Computed values

With LAK on r2SCAN geometries, we obtain for an In atom (neighbours O at 2.07, 2.08, 2.14, 2.15 and 2.22 Å; nearest metal Zn at 2.98 Å; 6.47 Å from the defect) at an O vacancy holding one H (charge 0; as H on metal; the missing O was bonded to 2 Ga and 1 Zn; nearest metals Ga at 1.7 Å, Zn at 2.0 Å, Ga at 2.3 Å, Zn at 3.0 Å and Zn at 3.4 Å) in a-InGaZnO4 (low density, 5.24 g/cc) (remark: a learned potential made the glass; it may ionize in a larger cell; this form is never the stable one in HSE06) a spin-up minus spin-down s-electron count in the atomic PAW sphere of 0.002 electrons, a spin-up minus spin-down p occupancy of the atom's PAW sphere of 0.001 electrons and a d contribution to the atomic spin moment inside the PAW sphere of 0.001 electrons.